First-principles data

Compound	Symmetry	System	Theory	Result
TiMo$_{5}$IrAg	Pmm2	Mg substitutional on Ag, 1 in 4	DFT-r2SCAN	cell parameter a 4.998 angstrom; lattice parameter b 5.016 angstrom; lattice parameter c 4.977 angstrom; mean distance between the dopant and its 12 nearest neighbours 2.787 angstrom; volume change per atom -0.127 %
W3Mo	Fm-3m	-	DFT-r2SCAN	cell parameter a 6.330 angstrom
HfIrAl$_{2}$	Cmcm	Ru substitutional on Ir, 1 in 8	DFT-r2SCAN	cell parameter a 4.136 angstrom; lattice parameter b 9.575 angstrom; lattice parameter c 6.778 angstrom; mean distance between the dopant and its 9 nearest neighbours 2.633 angstrom; volume change per atom 0.011 %
Cu2HgSnTe4	I-42m	Ru substituting for Cu, 1 in 8	DFT-r2SCAN	cell parameter a 6.293 angstrom; lattice parameter c 12.30 angstrom; mean distance between the dopant and its 4 nearest neighbours 2.542 angstrom; volume change per atom 0.505 %
Cu$_{2}$GeS$_{2}$Se	Imm2	Mg substitutional on Cu, 1 in 10	DFT-r2SCAN	cell parameter a 3.944 angstrom; lattice parameter b 11.29 angstrom; lattice parameter c 5.337 angstrom; mean distance between the dopant and its 4 nearest neighbours 2.480 angstrom; volume change per atom 2.429 %
chalcopyrite-type CuPN$_{2}$	-	Hf substitutional on Cu, 1 in 10	DFT-r2SCAN	cell parameter a 4.498 angstrom; lattice parameter c 7.736 angstrom; mean distance between the dopant and its 4 nearest neighbours 2.190 angstrom; volume change per atom 2.261 %
VPt$_{3}$S$_{8}$	P-3m1	Rh substitutional on Pt (site 1 of 2), 1 in 9	r2SCAN+D3(BJ)	cell parameter a 3.508 angstrom; lattice parameter c 20.13 angstrom; mean distance between the dopant and its 6 nearest neighbours 2.356 angstrom; volume change per atom -2.881 %
hafnium pyrovanadate (HfV$_{2}$O$_{7}$)	Pa-3	Ir substitutional on vanadium, 1 in 8	DFT-HSE06	cell parameter a 8.882 angstrom; mean distance between the dopant and its 4 nearest neighbours 1.812 angstrom; volume change per atom 0.528 %
LaRu$_{2}$Zn$_{2}$C	P4/mmm	-	DFT-r2SCAN	cell parameter a 4.114 angstrom; lattice parameter c 5.614 angstrom
RuI3	P63/mcm	Mn substituting for Ru, 1 in 6	r2SCAN+rVV10	cell parameter a 6.935 angstrom; lattice parameter c 6.384 angstrom; mean distance between the dopant and its 6 nearest neighbours 2.784 angstrom; volume change per atom 2.783 %
Ti$_{4}$MnCo	P2/m	-	DFT-r2SCAN	cell parameter a 4.220 angstrom; lattice parameter b 4.229 angstrom; lattice parameter c 5.215 angstrom; mass per unit volume 5.956 g/cm3; average nearest-neighbor distance 2.561 angstrom; mean Mn–neighbor distance (8 nearest neighbors) 2.564 angstrom
Ga$_{4}$Al$_{4}$As$_{7}$Sb	Cm	Si substitutional on Al (site 4 of 4), 1 in 8	DFT-r2SCAN	cell parameter a 26.41 angstrom; lattice parameter b 4.093 angstrom; lattice parameter c 6.992 angstrom; mean distance between the dopant and its 4 nearest neighbours 2.429 angstrom; volume change per atom -0.002 %
Zn2V3O8	C2/m	Sb substituting for V (site 1 of 2), 1 in 6	DFT-HSE06	cell parameter a 10.52 angstrom; lattice parameter b 5.746 angstrom; lattice parameter c 5.042 angstrom; mean distance between the dopant and its 6 nearest neighbours 1.973 angstrom; volume change per atom 3.069 %
Sn$_{3}$Ge$_{7}$Si$_{2}$	Cm	Al substitutional on Ge (site 3 of 7), 1 in 21	DFT-r2SCAN	cell parameter a 13.79 angstrom; lattice parameter b 4.118 angstrom; lattice parameter c 11.79 angstrom; mean distance between the dopant and its 4 nearest neighbours 2.507 angstrom; volume change per atom 0.154 %
D024 TiPt3	P63/mmc	W substituting for Ti (site 1 of 2), 1 in 8	DFT-r2SCAN	cell parameter a 5.543 angstrom; lattice parameter c 9.081 angstrom; mean distance between the dopant and its 12 nearest neighbours 2.771 angstrom; volume change per atom 0.194 %
Ga$_{2}$Al$_{4}$As$_{5}$Sb	R3	-	DFT-r2SCAN	cell parameter a 7.030 angstrom; lattice parameter c 20.06 angstrom